[DFT-r2SCAN] Na2LiS3 (space group Amm2) (remark: doubtful: it includes the strain energy of another functional's geometry): energy of mixing from NaS and LiS in the P-62m structure = 33.60 meV/atom
[DFT-r2SCAN] orthorhombic NaLi5S6 (space group Amm2) (remark: doubtful: it includes the strain energy of another functional's geometry): energy of mixing from NaS and LiS in the P-62m structure = 18.70 meV/atom